Computed values

the (001) surface of monoclinic (P21/c) ZrO2 (bare, lowest termination found) was studied in r²SCAN+rVV10 (remark: not checked against measurements), where its surface energy equals 1.76 J/m². the surface with Miller indices (110) of HfO2 in its monoclinic P21/c structure (bare, lowest termination found) was studied in r²SCAN+rVV10 (remark: not checked against measurements), where its surface energy equals 1.90 J/m².